According to r2SCAN+rVV10, orthorhombic TaO₂Br (Cmcm) has an average net Bader charge per Ta atom of 2.94 e, an average net Bader charge per O atom of -1.20 e and an average net Bader charge per Br atom of -0.53 e.

At the r2SCAN level, NiRu4Ir4 (I4/mmm) shows a zz component of the Ni electric-field-gradient tensor in its principal axis system of 0.25 ×10²¹ V/m², an asymmetry parameter of the electric field gradient at Ni of 0.00, a Ni NQCC (absolute value) of 0.994 MHz, a frequency of the uppermost Ni NQR line of 0.497 MHz, a zz component of the Ru electric-field-gradient tensor in its principal axis system of 2.90 ×10²¹ V/m² and an asymmetry parameter of the electric field gradient at Ru of 0.24.

At the r2SCAN shifted to the HSE06 gap level, tetragonal Cs₃MgH₅ (I4/mcm) shows an index of refraction at 589 nm for light polarized perpendicular to the c-axis of 1.73 and a refractive index along the c axis at 589 nm of 1.74.

At the r2SCAN level, Zn2InGa2 (I4/mmm) shows a bandwidth of hyperbolic dispersion of 0.00 eV and a mean interband ε″ (800–2500 nm) of 68.